First-principles data

alpha-MnS (Fm-3m, No. 225) was studied in r2SCAN+rVV10, where its bulk modulus equals 87 GPa. Experimentally, it has a bulk modulus of 81 GPa (298 K, isothermal).

Within r2SCAN+rVV10, orthorhombic CuPd3Ba4 (Pmm2, No. 25) is found to have a bulk modulus of 32 GPa.

Within r2SCAN, Ca2Pd4Ge3 (Cmce) is found to have a bulk modulus of 106 GPa.

orthorhombic AlPdZr (Amm2, No. 38) was studied in r2SCAN, where its bulk modulus equals 144 GPa.

Within r2SCAN+U+rVV10, orthorhombic FeNdO3 (Pnma, No. 62) is found to have a bulk modulus of 189 GPa.

Within r2SCAN+rVV10, rhombohedral Zr2GeTe (R3m, No. 160) is found to have a bulk modulus of 106 GPa.

tetragonal AlAgSc4Si4 (P4/m, No. 83) was studied in r2SCAN, where its bulk modulus equals 105 GPa.

Within r2SCAN, orthorhombic Mo2GdKO8 (Pbcn, No. 60) is found to have a bulk modulus of 34 GPa.

Within r2SCAN+rVV10, monoclinic MgTeO4 (P21/c, No. 14) is found to have a bulk modulus of 151 GPa.

Within r2SCAN, Ba4YCuW2O12 (R-3m) is found to have a bulk modulus of 126 GPa.

Within r2SCAN+rVV10, hexagonal LaLiSb (P63/mmc, No. 194) is found to have a bulk modulus of 54 GPa.

Within r2SCAN, orthorhombic Ni5Si (Cmmm, No. 65) is found to have a bulk modulus of 228 GPa.

Within r2SCAN, monoclinic Ti3Bi4O12 (Cc, No. 9) is found to have a bulk modulus of 83 GPa.

orthorhombic RhHfGe2 (Pbam, No. 55) was studied in r2SCAN, where its bulk modulus equals 166 GPa.

cubic Sn4Ni3Th3 (I-43d, No. 220) was studied in r2SCAN, where its bulk modulus equals 101 GPa.

Ca3Fe3N5 (P1) was studied in r2SCAN, where its bulk modulus equals 108 GPa.